harmonic transition-state theory on RPBE//rev-vdW-DF2 predicts that IrH(CO)₃(a) → Ir(CO)₃(a) + H(a) on the Ir(111) facet has a log10 of the rate constant of the forward reaction in s⁻¹ at 200 °C of 12.3, a log10 of the rate constant of the forward reaction in s⁻¹ at 300 °C of 12.5, a log10 of the rate constant of the forward reaction in s⁻¹ at 400 °C of 12.7 and a log10 of the reverse rate coefficient in s⁻¹ per surface site at 300 °C, for unit coverages of the reacting species of 10.8.

harmonic transition-state theory on RPBE//rev-vdW-DF2 gives the reaction Mo(C6H6)2* → Mo(cyclo[CCHCHCHCHCH])(C6H6)* + H* on Mo(110) precovered with 1.1 C6H6 per nm² (1.75 nm² cell) (remark: may be too fast, as any rise to the separated fragments isn't counted; the reactant is unbound in this method, so this means little) a log10 of the rate constant of the forward reaction in s⁻¹ at 200 °C of 5.6, a log10 of the rate constant of the forward reaction in s⁻¹ at 300 °C of 6.9 and a log10 of the rate constant of the forward reaction in s⁻¹ at 400 °C of 7.8.